Simulation summary

AgSnSiAs3 (No. 1) by PET-MAD-S 1.6 (machine-learned potential) -> compression modulus 59 GPa
Ni4Au3 (No. 139) by PBEsol -> compression modulus 194 GPa